Computed values

| Compound | Case | Theory | Remark | Result |
|---|---|---|---|---|
| rutile tin dioxide | Y on the Sn site (Y_Sn), charge +1, spin 1, about C2v symmetry, nucleus: Sn with 6 O at 2.00 to 2.16 Å, 2.16 Å from the atom with the most spin, mean of 2 alike | HSE06 | the isotropic part lacks core polarization | a_iso(¹¹⁹Sn) 62.1 MHz; ¹¹⁹Sn dipolar hyperfine coupling T (A∥ = a_iso + 2T) 2.35 MHz |
| amorphous In-Zn mixed oxide with a molar In-to-Zn ratio of 5:1 | O atom (bonded to 4 In; 2.75 Å from the defect) at interstitial H (charge -1; as a hydroxyl; nearest metals In at 2.4 Å, Zn at 2.5 Å, In at 2.7 Å, In at 2.9 Å and In at 2.9 Å) | r2SCAN | not checked against measurements; a learned potential made the glass; it may ionize in a larger cell; metals trap two of the electrons, and in HSE06 such forms are almost never as stable as charge +1; without the cell's charged background, about 0.2 eV higher per unit of positive charge; with the core hole its sign may differ | initial-state ΔBE(O 1s) vs. the O mean in the defect-free film -0.06 eV; O 1s binding energy shift in the initial-state approximation, relative to the same atom without the defect -0.19 eV |
| amorphous In-Zn oxide (In:Zn = 1:2) | O atom (bonded to 1 In and 3 Zn; 2.72 Å from the defect) at interstitial H (charge +1; as a hydroxyl; nearest metals Zn at 2.4 Å, Zn at 2.4 Å, Zn at 2.5 Å, Zn at 2.6 Å and In at 2.6 Å) | HSE06 on r2SCAN geometries | such values missed their lab check; a learned potential made the glass | nuclear quadrupole coupling constant C_Q of ¹⁷O -1.90 MHz |
| thermal ALD of IrSi on Si-terminated IrSi(011) (axes b < a < c) from IrCp(CO)2, then SiH2Cl2 | doses: 10 Pa for 2 s then 100 Pa for 10 s, with 5 s purges | a mean-field microkinetic model on r2SCAN+rVV10//rev-vdW-DF2 (worse than guessing on published processes) | this model missed its lab check; growth from the precursor alone may be false; the precursor already loosens a ligand as it lands; the model has no sink for the precursor's carbon, so any that stays limits growth; some by-products' volatility is assumed; no growth of IrSi, with solid C favoured; that may be false, as this functional puts deposition too far uphill | net Ir atom uptake per ALD cycle at 300 °C 0.00 atoms/nm²; net Si atom uptake per ALD cycle at 300 °C 0.011 atoms/nm² |